Simulation summary

Crystal & Symmetry & Case & Method & Remark & Result \\
\hline
Ca$_{8}$CoPt & Fm$\bar{3}$m & - & DFT (LDA) & - & volume 32 Å³/atom \\
HfSe2 & P63mc & - & rVV10 & - & lowest optical phonon at the zone centre (negative if imaginary) 15.55 cm⁻¹ \\
SnPt$_{3}$Ge$_{2}$ & P6/mmm & - & HSEsol & doubtful & density of states within about 0.2 eV of the Fermi level 0.300 states/eV per atom \\
YAl$_{3}$O$_{6}$ & R3 & +2.25% uniaxial deformation along [0001] & DFT (PBEsol) & - & lowest optical phonon at the zone centre (negative if imaginary) 165.8 cm⁻¹; mean electronic relative permittivity 3.753; long-wavelength refractive index (mean over directions) 1.937; birefringence (extraordinary less ordinary index) -0.029 \\